compound, system, theory, remark, energy of the -1/-2 charge transition level above the valence-band maximum of germanium [eV], energy from the -1/-2 defect level up to the conduction band minimum of germanium [eV], "ε(-1/-2) − E_VBM, a-GeO₂ [eV]", "trap depth below the conduction band of amorphous GeO₂, -1/-2 transition [eV]"
missing Ge atom close to the GeO₂/Ge(001) heterointerface, "3.5 Å into the Ge from interface 1, at a site bonded to 4 Ge", HSE06 hybrid DFT, one site in one model; a nearby site is lower; a lower state of another sort isn't counted; not converged with the cell's size; this method missed its lab check, 0.23, 0.43, 3.77, 1.41